DFT results

Compound; Symmetry; Case; Method; Remark; Result
bare Ru(0001) slab; -; "HfCl4 adsorbed on a full inhibitor layer of aniline (bound by aniline → C6H6N* + ½ H2; 1.9 per nm²), 1.57 nm² cell"; r2SCAN+rVV10; -; "minimum Hf(molecule)–Ru(surface) distance 2.63 Å; nearest-neighbor distance from the molecule's Hf to inhibitor N 2.17 Å; z-position of the precursor Hf relative to the top heavy atom of the undisturbed layer 0.2 Å; Bader net charge of the adsorbate -0.35 e"
low-density amorphous structure of InGaZnO4 at 5.24 grams per cubic centimetre; -; "O atom (bonded to 2 In and 2 Zn; 3.13 Å from the defect) at an O vacancy holding one H (charge +1; as H on metal; the missing O was bonded to 1 In, 1 Ga and 1 Zn; nearest metals Ga at 1.5 Å, Zn at 2.4 Å, In at 3.3 Å, Zn at 3.4 Å and Zn at 3.4 Å)"; LAK on r2SCAN geometries; "such values missed their lab check; a learned potential made the glass"; ¹⁷O quadrupole coupling constant (C_Q) 2.76 MHz
Si(100) 2×1 with both atoms of every dimer bearing one Br; -; etch step (*Si)2(*SiBr)SiBr + HBr(g) → (*Si)(*SiBr)SiBr2 + *SiH (HBr breaking the Si-Si back bond), 1.18 nm² cell; rev-vdW-DF2//r2SCAN+rVV10; "r2SCAN+rVV10 missed its lab check on barriers; a higher saddle may lie on the way; other bonds change too"; "reaction barrier with respect to the adsorbed reactant 2.04 eV; transition state energy with respect to the separated reactants 1.87 eV; Ea,overall (largest rise from any state to a later one) 2.04 eV"
amorphous SiO2 surface with OH at an areal density of 4.1 nm⁻²; -; "C atom (in a molecule with no bond to the surface; bonded to 3 H and C) of intact adsorbed SiMe3(OEt), coverage 0.69 per nm²"; r2SCAN ΔSCF on r2SCAN+rVV10 geometries; "its lab check passed, but had no case like this; one small patch, and a learned potential made the glass; the surface is metastable, as it has a lower form"; carbon 1s ionisation energy referred to the adsorbate-free surface's vacuum level after calibration against a single measured line 290.31 eV
BuPO3H2 adsorbed on bare W(110); -; coverage 0.67 per nm², reacted: split into C4H10PO2 (on W) and OH (on W), 1 P-O bond opened; vdW-DF2; "the same calculation in r2SCAN+rVV10 missed its lab check; other products may be lower"; reactive adsorption energy from the gas (negative if exothermic) -2.82 eV
beta-Si3N4; P63/m; P on Si's site next to P on Si's site, charge 0, atom: P with 4 N at 1.54 to 1.70 Å, part of the defect; r²SCAN; -; QTAIM atomic charge of P in the ground state 3.44 e
gaseous BCl2(OSiH3); -; name: dichloro(siloxy)borane; ωB97M-V//ωB97X-D3(BJ); the ion is at best metastable; "B 2p AO contribution to the excess-electron MO (optimized anion) 33 %; Cl 3p AO contribution to the excess-electron MO (optimized anion) 17 %; B 2s AO contribution to the excess-electron MO (optimized anion) 16 %; O 2p AO contribution to the excess-electron MO (optimized anion) 10 %; Si 3p AO contribution to the excess-electron MO (optimized anion) 7 %; fraction of the relaxed anion's excess-electron orbital outside the occupied free-atom shells 15 %"
Sr7Au3; P6_3mc; r2SCAN structure; r2SCAN + Boltzmann transport with a constant mean free path; "this method missed its lab check; the bands' parts of the mean Hall coefficient nearly cancel, so unequal scattering could change even its sign"; "ordinary Hall coefficient for B ∥ a and ωcτ ≪ 1 at 295 K (RH < 0 for electrons) -0.803 ×10⁻¹⁰ m³/C; weak-field ordinary Hall constant at 295 K for a c-axis field (positive if hole-like) 10.4 ×10⁻¹⁰ m³/C; directional mean of the ordinary Hall coefficient for ωcτ ≪ 1 at 295 K (RH < 0 for electrons) 2.93 ×10⁻¹⁰ m³/C"